C14 LaOs2: calculated and measured properties

Lattice constant a: calculated: GGA-PBEsol 5.313 Å; HSE06+D3 5.237 Å; r2SCAN meta-GGA 5.341 Å; HSEsol 5.26 Å; optB86b-vdW 5.347 Å; SCAN 5.301 Å; MS2 5.311 Å; HSE06 hybrid DFT 5.294 Å; DFT-LDA 5.282 Å; revPBE 5.399 Å; GGA-PBE 5.375 Å; r²SCANh 5.312 Å; vdW-DF3-opt2 5.345 Å; PBE0 5.288 Å | measured: 5.419 Å (MgZn2 type (C14))
Band gap: calculated: r2SCAN meta-GGA 0.00 eV | measured: 0 eV (C14, a metal, no gap)
Lattice constant c: calculated: PBE+D3 9.175 Å; vdW-DF3-opt2 9.222 Å; HSE06+D3 9.211 Å; DFT-LDA 9.106 Å; HSE06 hybrid DFT 9.372 Å; GGA-PBEsol 9.154 Å; r²SCAN+D4 9.285 Å; r2SCAN meta-GGA 9.321 Å; LAK 9.379 Å; r²SCAN0 9.446 Å; RPBE 9.337 Å; r²SCAN+rVV10 9.267 Å; GGA-PBE 9.281 Å; PBE0 9.413 Å | measured: 9.083 Å (MgZn2 type (C14))